PBE predicts that Hf3SnO8 (Fmm2) has a conduction-band effective mass of 0.77 m₀.

WC gives Al5AsP4 (No. 82) (remark: doubtful) a conduction-band effective mass of 0.31 m₀.

LDA predicts that YSc4InN6 (Cm) (-1.5% uniaxial strain along [010]) has a conduction-band effective mass of 0.26 m₀.

r2SCAN predicts that Mg2O5Zn3 (No. 166) (under 3 GPa pressure) has a conduction-band effective mass of 0.29 m₀.

PBEsol predicts that InGa2N3 (P3m1) (+2.4% uniaxial strain along [1-100]) has a conduction-band effective mass of 0.07 m₀.

LAK predicts that GeS4Si (No. 82) has a conduction-band effective mass of 1.06 m₀.

PBEsol predicts that BTO (No. 38) ([010] axis strained by +3%, remaining dimensions unchanged) has a conduction-band effective mass of 0.80 m₀. In experiments on BaTiO3 (P4mm), the electron mass is 6.5 m_e (n-type).

r2SCAN gives thortveitite-type manganese pyrovanadate (+3% axial strain in the [100] direction) (remark: doubtful) a conduction-band effective mass of 1.47 m₀.

WC gives Ba2O6TiZr (No. 25) (+1.5% axial strain in the [001] direction) a conduction-band effective mass of 0.68 m₀.

LDA gives K4AgAlSn2 (C2/m) (remark: doubtful: the gap is so narrow that the bands may be inverted) a conduction-band effective mass of 0.29 m₀.

PW91 predicts that Mg3O8Zn5 (No. 156) (+1.5% shear deformation between [11-20] and [0001]) has a conduction-band effective mass of 0.24 m₀.

vdW-DF2 predicts that lutetium niobate (No. 115) (remark: doubtful) has a conduction-band effective mass of 0.62 m₀.

GFN1-xTB (tight binding) predicts that h-boron nitride (+1% axial strain in the [11-20] direction) has a conduction-band effective mass of 0.72 m₀.

LDA (VWN) predicts that Hf2LaNaO6 (No. 123) (remark: doubtful) has a conduction-band effective mass of 1.17 m₀.

rev-vdW-DF2 predicts that AlB3N4 (No. 44) (under 3 GPa pressure) (remark: doubtful) has a conduction-band effective mass of 1.77 m₀.

GLLB-SC gives BaPSe3 (No. 14) (remark: doubtful) a conduction-band effective mass of 2.13 m₀.

LDA gives GeBi3SbTe7 (P3m1) (-3% biaxial strain in the (0001) plane) (remark: doubtful: the gap is so narrow that the bands may be inverted) a conduction-band effective mass of 0.15 m₀.

PBEsol predicts that AgGaO4Zn2 (No. 10) has a conduction-band effective mass of 0.41 m₀.

PBEsol gives cubic barium zirconate (No. 221) (+2.25% axial strain in the [001] direction) a conduction-band effective mass of 0.48 m₀.

r2SCAN+D3(BJ)-ATM predicts that AlAs2Ga2P (No. 156) has a conduction-band effective mass of 0.13 m₀.

LAK gives Mg5STe4 (No. 160) a conduction-band effective mass of 0.30 m₀.

r2SCAN+D4 gives Ga2SSe (No. 186) (-1.5% isotropic strain within the (0001) plane) a conduction-band effective mass of 0.51 m₀.

AM05 predicts that calcium phosphide (No. 164) has a conduction-band effective mass of 0.60 m₀.

PBE+D3(BJ) gives HfPtS4 (P2/m) (-0.8% uniaxial strain along [001]) a conduction-band effective mass of 0.43 m₀.